Calculated properties

Task: estimate the HSE06 result for Sr3GeO (Imma, No. 74).
Answer: calculated smallest valence-to-conduction band separation at the same k-point 0.59 eV and calculated band gap in the presence of spin-orbit coupling 0.56 eV

Q: What does HSE06 give for HfMnSr2S5 (Cmc21, No. 36)?
A: The calculated smallest valence-to-conduction band separation at the same k-point is 2.03 eV and the calculated band gap in the presence of spin-orbit coupling is 1.94 eV.